## 4H-SiC (P6_3mc), silicon-site sulfur, 4H polytype, charge -1, spin 1/2, on the quasi-cubic site of Si, about Cs symmetry, nucleus: C with 1 S at 1.87 Å and 3 Si at 1.88 Å, 3.27 Å from the atom with the most spin
r2SCAN on HSE06 geometries results
remark: rough, as it's sensitive to the k-mesh; in a test radical the isotropic part was over 25% off the all-electron value
¹³C isotropic hyperfine parameter a_iso: 64.8 MHz
axial component b of the carbon-13 hyperfine tensor (A∥ = a + 2b): 12.7 MHz

## diamond (C), aluminum on a lattice site paired with nitrogen on a lattice site, charge -1, spin 1/2, about Cs symmetry, nucleus: C with 4 C at 1.53 to 1.55 Å, 2.36 Å from the atom with the most spin
DD-PBE0 on HSE06 geometries results
¹³C isotropic hyperfine parameter a_iso: 20.1 MHz
axial component b of the carbon-13 hyperfine tensor (A∥ = a + 2b): 1.51 MHz
∫(ρ↑ − ρ↓) dV over the atom's Voronoi cell: 0.016 electrons